harmonic transition-state theory on rev-vdW-DF2 run on the reaction MoF5* → MoF4* + F* on Si-terminated tetragonal MoSi2(112) precovered with 7.3 H per nm², 1.24 nm² cell (remark: this method missed its lab check on clean surfaces' barriers; the layer rearranges into a higher form than its reference, and a lower one may exist; no saddle, as the path falls straight to the products; may be too fast, as any rise to the separated fragments isn't counted; further bonds break past the saddle) finished: common logarithm of the reaction probability per surface collision from the gas phase at 300 °C, layer blocking not included = 0.0
PBE0-D3(BJ)//ωB97X-D3(BJ) run on gas-phase dissociative ionization e⁻ + GeMe(OMe)3 → Ge(OMe)3⁺ + CH3 + 2 e⁻ (remark: not checked against measurements) finished: 0 K thermochemical threshold energy = 10.45 eV
r²SCAN run on polar orthorhombic (Pca21) HfO₂ with Mg on 9.38% of the cation sites and compensating vacancies on 4.69% of the O sites, stress-free, one quasi-random Hf29Mg3O61 cell (remark: not checked against measurements) finished: orientationally averaged ε∞ = 4.51
PBE0-D3(BJ) run on gas-phase reaction SiCl3(SH) → SiCl3 + SH finished: r(Si-S), leaving ligand, reactant geometry = 2.105 angstrom, total Wiberg-Mayer bond order to the dissociating ligand = 0.98, relaxed force constant of the bond that breaks = 265 N/m, sum of Bader atomic charges over the leaving ligand in the reactant = -0.64 e, unrelaxed electronic dissociation energy = 373 kJ mol⁻¹
a collision-limit estimate on PBE0-D3(BJ) run on gas-phase reaction ZnMe2(NH2Me) → ZnMe2 + MeNH2 (remark: not checked against measurements; at the collision or kT/h limit) finished: upper-limit estimate of log10(k∞ / s⁻¹) at T = 200 °C = 13.0
HSE06 run on diamond cubic Si in Fd-3m, Mg on Si's site, charge 0, spin 1, about C3v symmetry, nucleus: Si with 3 Si at 2.33 Å and 1 Mg at 2.49 Å, 4.18 Å from the atom with the most spin (remark: rough, as it's sensitive to the k-mesh; the isotropic part lacks core polarization) finished: weakest principal silicon-29 hyperfine coupling = 6.35 MHz, intermediate-magnitude principal value of the ²⁹Si hyperfine tensor = 6.35 MHz, silicon-29 hyperfine interaction along the principal axis of strongest coupling = 7.32 MHz
B2GP-PLYP-D3(BJ)//ωB97X-D3(BJ) run on gas-phase dissociative electron attachment e⁻ + ZrCl3(NEtMe) → ZrCl2(NEtMe)⁻ + Cl (remark: not checked against measurements) finished: 0 K thermochemical threshold energy = 4.31 eV
optB88-vdW//r2SCAN+rVV10 run on amorphous SiO2 with 4.1 OH per nm², tetrakis(tert-butoxo)hafnium adsorbed on a full inhibitor layer of bis(dimethylamino)dimethylsilane (bound by SiMe2(NMe2)2 + H* → SiC4H12N* + C2H7N; 2.1 per nm²), 1.45 nm² cell (remark: not checked against measurements; crowded by its periodic images; one patch of a glass that a learned potential made; the slab has a lower form) finished: molecular adsorption energy (negative if bound) = -1.36 eV
transition-state theory on rev-vdW-DF2//r2SCAN+rVV10 run on β-Si₃N₄(0001) terminated with 6.0 NH₂ and 6.0 NH groups per nm², reaction N-H* + AlMe2(OiPr) → N-AlMe(OiPr)* + CH4 (first ligand exchange), 1.50 nm² cell (remark: r2SCAN+rVV10 missed its lab check on barriers) finished: log10 of the rate constant in s⁻¹ from the adsorbed state at 100 °C = -3.3, log10 of the rate constant in s⁻¹ from the adsorbed state at 200 °C = 0.1, log10 of the rate constant in s⁻¹ from the adsorbed state at 300 °C = 2.4, log10 of the rate constant in s⁻¹ from the adsorbed state at 400 °C = 3.9
r²SCAN run on polar orthorhombic (Pca21) Hf₀.₅Zr₀.₅O₂ with Mg on 3.12% of the cation sites and compensating vacancies on 1.56% of the O sites, (001) film at -2% biaxial strain, one quasi-random Zr16Hf15MgO63 cell, uniform polarization reversal through the tetragonal structure (remark: not checked against measurements) finished: polarization reversal barrier = 52.6 meV per formula unit, E_reversed − E_initial (dopants fixed in place) = 12.5 meV per formula unit, spontaneous polarization Ps (half the switched charge along c) = 54.3 μC/cm2
r2SCAN+rVV10//rev-vdW-DF2 run on CNC(CH₂)NC* → CH₂CNC* + CN* on Ru(0001) with 3.9 CN/nm² preadsorbed, 1.02 nm² cell (remark: the same calculation in rev-vdW-DF2 missed its lab check on clean surfaces' barriers) finished: change in transition-state energy from the clean surface, with both energies relative to the gas = 0.74 eV
HSE06 on r2SCAN geometries run on amorphous indium-gallium oxide (1:1 In:Ga), O atom (bonded to 1 In and 2 Ga at 1.82 to 2.15 Å), defect-free, quenched sample 4 (remark: such values missed their lab check; a learned potential made the glass) finished: oxygen-17 quadrupolar coupling C_Q = 5.60 MHz
r2SCAN+rVV10 run on H-terminated InP(001)-(2×2), reaction As4(g) → As4* (adsorption of a growth species), one H on each dimer, 1.39 nm² cell (remark: its k-points omit Γ, so the gap may be too wide) finished: calculated gap of the thin slab with its surface states (before adsorption) = 1.46 eV, calculated gap of the thin slab with its surface states (with the molecule adsorbed) = 1.47 eV
harmonic transition-state theory on rev-vdW-DF2 run on Al(C₂H₅)I₂* → AlI₂* + C₂H₅* on Al/Sc-terminated Al₃Sc(111) (remark: this method missed its lab check on barriers) finished: base-10 logarithm of the forward reaction rate constant in s⁻¹ at 200 °C = 0.8, base-10 logarithm of the forward reaction rate constant in s⁻¹ at 300 °C = 2.9, base-10 logarithm of the forward reaction rate constant in s⁻¹ at 400 °C = 4.3, log10 of the reverse rate constant in s⁻¹ at 300 °C, per site at unit coverages = 7.2, reactive sticking coefficient at 300 °C (log10) = 0.0
r2SCAN+rVV10 run on P42/nmc-phase ZrO₂ whose cation sites are 6.25% Al and whose O sites are 1.56% vacant, the vacancies compensating the dopant, clamped to the polar phase's (111) plane at +3% biaxial strain, in its own lowest orientation, one quasi-random Zr30Al2O63 cell (remark: the tetragonal cell is distorted, and is tetragonal only on average) finished: effective coordination number (ECN) of Al = 4.4, d_mean(Al), bond length = 1.854 angstrom, effective coordination number (ECN) of Zr = 6.3, d_mean(Zr), bond length = 2.137 angstrom, effective coordination number (ECN) of O = 3.1, d_mean(O), bond length = 2.113 angstrom
ωB97X-D3(BJ) run on transition state of the gas-phase protolysis MoO2Br2 + HN(CH3)2 → MoO2(N(CH3)2)Br + HBr, singlet path finished: breaking Mo–Br bond length = 3.55 angstrom, breaking-bond Mo-Br MBO = 0.16, breaking H–N bond length = 1.38 angstrom, breaking-bond H-N MBO = 0.27, interatomic distance R(Mo-N) of the incipient bond = 1.99 angstrom, Mayer's bond order for the nascent molybdenum-nitrogen bond = 0.79
HSE06 run on V_O with added N near the a-Al₂O₃/a-InGaZnO₄ interface, 2.5 Å into the amorphous InGaZnO4 from interface 2 (remark: one site in one model) finished: net spin magnetic moment in charge state +1 = 0.00 μ_B, N–O bond length, the shortest bond of the N atom, in charge state +1 = 1.44 angstrom, net atomic charge on the N atom from IAO population analysis, charge state +1 = -0.52 e
harmonic transition-state theory on r2SCAN+rVV10//rev-vdW-DF2 run on AlHCl(ads) → AlH(ads) + Cl(ads) on RhAl(110) with mixed Al/Rh termination (remark: the same calculation in rev-vdW-DF2 missed its lab check on barriers) finished: log10 of the reverse rate constant in s⁻¹ at 300 °C, per site at unit coverages = 11.0
a collision-limit estimate on ωB97M-V//PBE0-D3(BJ) run on gas-phase reaction Si(OMe)3(Me-amd) → Si(OMe)2(Me-amd) + OMe, Me-amd: N,N'-dimethylacetamidinato (remark: not checked against measurements) finished: upper-limit estimate of log10(k∞ / s⁻¹) at T = 200 °C = -31.0, upper-limit estimate of log10(k∞ / s⁻¹) at T = 300 °C = -22.2, upper-limit estimate of log10(k∞ / s⁻¹) at T = 400 °C = -16.0
r2SCAN+rVV10 run on amorphous Si-O-C network in which 9% of the atoms are C and none are H (model stoichiometry Si₄₂C₁₀O₆₄), one CH4 molecule (remark: not checked against measurements; the glass is a bond-switching model) finished: dissolution energy at the most favourable site (referenced to the free gas, negative for binding, 5-cell median) = -0.34 eV, median solution energy over 5 cells with zero-point correction (most favourable site in each, relative to the free gas, negative if bound) = -0.31 eV
HSE06 (relaxed in HSE06) run on amorphous InGaZnO₄ containing an Cl_i defect, at a site where it rests at charge -1 as a chloride ion, with Cl bonded to Ga at 2.50 Å, In at 2.66 Å, Zn at 2.77 Å, In at 2.96 Å, Fermi level at the conduction band minimum, against ½Cl2 (remark: a learned potential made the glass; not checked against measurements; one site in one model) finished: formation energy at charge -1 = -0.77 eV
r2SCAN+rVV10 run on (2,4-dimethylpentadienyl)(ethylcyclopentadienyl)ruthenium adsorbed on Mo(110), with half a layer of O in threefold hollows (2×1), coverage 0.89 per nm², intact finished: Bader net charge on the adsorbed molecule or its fragments = 0.15 e, ΔWF on adsorption = -1.28 eV
transition-state theory on HSE06-D3(BJ)//r2SCAN+rVV10 with a CCSD(T) cluster correction run on chlorine-passivated germanium (111) surface, reaction SiH4(g) + Cl* → SiH3* + HCl(g) (exchange with a surface group; the two bonds swap partners) at a surface Ge atom, 1.25 nm² cell (remark: not checked against measurements) finished: log10 of the rate in s⁻¹ per unoccupied site for gas-phase reactant at 1 Torr crossing the barrier at 300 °C = -19.5, log10 of the rate in s⁻¹ per unoccupied site for gas-phase reactant at 1 Torr crossing the barrier at 400 °C = -16.1, log10 of the rate in s⁻¹ per unoccupied site for gas-phase reactant at 1 Torr crossing the barrier at 500 °C = -13.7
transition-state theory on r2SCAN+rVV10 run on amorphous TiO₂ with 4.1 OH per 100 Å² of surface, tricarbonyl(trimethylenemethane)ruthenium adsorbed on a full inhibitor layer of 3-hexyne (bound by hexyne + H* → C6H11*; 2.7 per nm²), 1.46 nm² cell, gas at 10 Pa (remark: not checked against measurements; one patch of a glass that a learned potential made; with estimated vibrations) finished: common logarithm of the fraction of sites occupied by the intact molecule at equilibrium at 250 °C, disregarding reactions = -9.8